DFT results

Q: What does r²SCAN shifted to the HSE06 gap give for ClCsO$_2$Se [P2$_1$/m, #11]?
A: The refractive index at long wavelengths is 1.81, the electronic permittivity is 3.29, the refractive index at 589 nm is 1.91, the birefringence at long wavelengths is 0.402, the birefringence at 589 nm is 0.578 and the onset of direct absorption at 1 per μm is 3.26 eV.

Task: estimate the r²SCAN+rVV10 result for BaSrZn$_3$ [Cmcm, #63].
Answer: reflectance (450 nm) 57 %, reflectance (550 nm) 68 %, reflectance (633 nm) 71 % and reflectance (650 nm) 72 %